DFT results

- Ta₃W₄Mo (space group P4/mmm, No. 123): optPBE-vdW density of states N(E) averaged over approximately EF ± 0.2 eV 0.479 states/eV per atom
- HfCo₂Ga (space group P4/mmm, No. 123): r2SCAN+SOC (remark: doubtful: the average over energy may be far from the value at the Fermi level itself, and can even change the other way) density of states N(E) averaged over approximately EF ± 0.4 eV 0.644 states/eV per atom
- SrCa2NSb (space group P4/mmm): vdW-DF2 isotropic shear modulus μ (Hill approximation) 41.35 GPa, Hill Young's modulus EH 97.59 GPa, elastic stiffness coefficient c11 105.9 GPa, elastic stiffness coefficient c12 31.27 GPa, elastic stiffness coefficient c13 19.60 GPa, elastic stiffness coefficient c33 105.4 GPa
- zincblende indium phosphide (space group F-43m, No. 216), (110) surface plane, 14.5 Å thick layer: HSE06 hybrid DFT EA 3.87 eV; vs experimental value: electron affinity 4.38 eV (single crystal, (110) face, photoelectric threshold minus gap)
- Pt₇Ga₂Sn (space group I4/mmm, No. 139), (100) surface plane, 6.1 Å thick layer: mBEEF vacuum work function 5.16 eV
- Y₃Pt₂Ni (space group P4/mmm, No. 123): optPBE-vdW bulk modulus 101 GPa
- MgNi₄P₂ (space group P4₂/mnm, No. 136), Cd substituting for Mg, 1 out of 4: r2SCAN meta-GGA energy of substitution 1.68 eV
- BiTeSeCl₄ (space group P-1, No. 2): HSE06+D3 calculated energy band gap 1.82 eV